* amorphous In-Zn-O with In:Zn = 1:2, O atom (bonded to 3 In and 1 Zn; to 2 In and 2 Zn without the defect; 3.70 Å from the defect) at interstitial H (charge -1; as a hydroxyl; nearest metals Zn at 2.5 Å, Zn at 2.5 Å, Zn at 2.7 Å, In at 2.9 Å and Zn at 3.1 Å): DFT (r2SCAN) (remark: such values missed their lab check; a learned potential made the glass; it may ionize in a larger cell; metals trap two of the electrons, and in HSE06 such forms are almost never as stable as charge +1; includes a lasting rearrangement of the glass) C_Q(¹⁷O) 5.84 MHz, electric-field-gradient (EFG) asymmetry η 0.19
* O in place of one Ru atom 3.9 Å below the stepped Ru(10-15) surface, O relaxes off the site: rev-vdW-DF2 (remark: this method missed its lab check on pure metals) ΔE for host + H2O(g) → host with O replacing one Ru + H2(g) + Ru(s) 3.61 eV